DFT results

## InGaZnO4 in P2/m, Si on Ga's site next to a vacancy of Zn, Ga and Zn ordered in rows, charge -1, atom: Si with 4 O at 1.62 to 1.68 Å, part of the defect
r2SCAN ΔSCF results
remark: such values missed their lab check; the frozen core may make Si's shifts 10 to 20% too large
Si 2p core-level shift with respect to Si_Ga in the +1 charge state: -0.80 eV
initial-state contribution to the Si 2p core-level shift relative to substitutional Si on the Ga site in charge state +1: -0.84 eV
final-state relaxation contribution to the Si 2p BE shift (reference: Si on the Ga sublattice at charge +1): 0.04 eV

## amorphous HfO2 with 6.7 OH per nm², reaction Ru(tmm)(CO)3 → Ru(tmm)(CO)2* + CO (Ru(tmm)(CO)3 = tricarbonyl(trimethylenemethane)ruthenium) at a full inhibitor layer of aniline (bound by aniline + OH* → C6H6N* + H2O; 4.2 per nm²), 1.19 nm² cell, gas at 10 Pa
transition-state theory on r2SCAN+rVV10 results
remark: not checked against measurements; a surface atom is drawn up, over an unknown barrier; from a constrained structure, not a true saddle; one patch of a glass that a learned potential made; the final products' energy is unknown; with estimated vibrations
log10 of the net turnover frequency in s⁻¹ at 150 °C, neglecting competing reactions: -37.2
log10 of the net turnover frequency in s⁻¹ at 250 °C, neglecting competing reactions: -30.1
log10 of the net turnover frequency in s⁻¹ at 350 °C, neglecting competing reactions: -25.4

## decomposition of surface-bound CH3CH(CH3)OH to surface-bound CH3CH(CH2)OH and hydrogen adatom on Co(0001)
RPBE//rev-vdW-DF2 results
remark: not checked against measurements
reaction energy with each species adsorbed separately: 0.54 eV

## bare Cu(111), reaction Hf(OtBu)4 → C16H35HfO4* + H* (by C-H scission; Hf(OtBu)4 = tetrakis(tert-butoxo)hafnium) at a full inhibitor layer of butylphosphonic acid (bound by BuPO3H2 → PC4H10O3* + ½ H2; 5.4 per nm²), less one molecule per cell,, 1.48 nm² cell, gas at 10 Pa
transition-state theory on optB88-vdW//r2SCAN+rVV10 results
remark: not checked against measurements; a surface atom is drawn up, over an unknown barrier; from a constrained structure, not a true saddle; the final products' energy is unknown; the inhibitors move aside, over an unknown barrier; the reference layer relaxed to a lower form; with estimated vibrations
log10 of the net turnover frequency in s⁻¹ at 150 °C, neglecting competing reactions: -28.8
log10 of the net turnover frequency in s⁻¹ at 250 °C, neglecting competing reactions: -24.3
log10 of the net turnover frequency in s⁻¹ at 350 °C, neglecting competing reactions: -21.3

## amorphous In-Zn-O with In:Zn = 1:1, O atom (bonded to 1 In and 2 Zn; 3.92 Å from the defect) at interstitial H (charge +1; as a hydroxyl; nearest metals In at 2.5 Å, In at 2.7 Å, In at 2.7 Å, Zn at 2.8 Å and Zn at 2.9 Å)
r2SCAN meta-GGA results
remark: not checked against measurements; a learned potential made the glass; includes a lasting rearrangement of the glass; without the cell's charged background, about 0.2 eV higher per unit of positive charge; with the core hole its sign may differ
initial-state O 1s core-level binding energy shift relative to the O average in the defect-free film: -0.39 eV
change in the atom's initial-state O 1s binding energy on introducing the defect: -0.04 eV

## β-Ga2O3, carbon on the oxygen site complexed with beryllium on the gallium site, charge +3, at a 6-fold site of Ga and a 4-fold site of O, C1 but nearly Cs symmetry, local vibrational mode: the 3rd highest of 3, mainly a stretch of O-Be
HSE06 at r2SCAN's lattice results
remark: its lab check passed, but had no case like this
wave number within the harmonic approximation: 905 cm^-1

## cubic rocksalt (B1) Al0.67Sc0.33N with 8.33% lutetium substitution on the cation sublattice, 0 GPa, Al28Sc16Lu4N48 quasirandom supercell, single configuration
r2SCAN meta-GGA results
remark: not checked against measurements
cell length a: 4.288 angstrom

## m-ZrO2(001), clean surface, etch step *Zr + *OH + HF(g) → *Zr-F + H2O(g) (HF turning OH into H2O; once the site has reacted with 1 HF), 1.07 nm^2 surface supercell
transition-state theory on RPBE//r2SCAN+rVV10 results
remark: not checked against measurements; a barrierless path may exist; a lower path may exist; the products lie above the transition state; the surface is metastable, as it has a lower form
base-10 logarithm of the forward rate per unoccupied site in s⁻¹, from the gas at 1 Torr, 250 °C: 0.1
base-10 logarithm of the forward rate per unoccupied site in s⁻¹, from the gas at 1 Torr, 600 °C: 1.1
lg(k/s⁻¹) at 25 °C, reactant already adsorbed: 4.9
lg(k/s⁻¹) at 250 °C, reactant already adsorbed: 8.3